Q: What does r²SCAN+rVV10 give for Sn (110)/Nb<sub>6</sub>C<sub>5</sub> (021)?
A: The work of separation is 2.04 J/m², the shortest distance across is 2.32 Å and the contact potential is 1.09 eV.

Task: estimate the r²SCAN+rVV10 result for CaO<sub>2</sub> (001)/Ca<sub>3</sub>PN (100).
Answer: work of separation 1.66 J/m², shortest distance across 1.76 Å and interface dipole 0.721 eV

Task: estimate the r²SCAN+rVV10 result for V (110)/LiF (001) (remark: this method failed a lab check: a work of adhesion's change between two substrates).
Answer: work of separation 0.330 J/m², work of adhesion (at most twice the metal's surface energy) 0.329 J/m² and contact angle 153 degrees

Task: estimate the r²SCAN+rVV10 result for ScVO<sub>4</sub> (100)/RbErO<sub>2</sub> (0001).
Answer: work of separation 0.505 J/m², shortest distance across 2.98 Å and interface dipole 3.49 eV

Task: estimate the DFT-r2SCAN result for a Pd<sub>3</sub>Pt gate on ZrO<sub>2</sub> (remark: a learned potential made the glass).
Answer: work function of the parted electrode 4.85 eV and unrelaxed work of separation 1.20 J/m²

Task: estimate the r²SCAN+rVV10 with HSE06 band edges result for BaF<sub>2</sub> (111) grown on InAs (111)A, fit 2.
Answer: valence offset (film less substrate) -5.66 eV and conduction offset (film less substrate) 2.88 eV

Q: What does r²SCAN+rVV10 with HSE06 band edges give for single-layer GeSe in contact with TaC (100) (remark: this method failed a lab check: a barrier's change between two contacts, against spectra)?
A: The electron barrier is 0.450 eV and the hole barrier is 1.42 eV.

Q: What does r²SCAN+rVV10 give for CdSiAs<sub>2</sub> (110)/orthorhombic BaTiO<sub>3</sub> (010)?
A: The work of separation is 1.19 J/m², the shortest distance across is 1.69 Å and the interface dipole is 1.66 eV.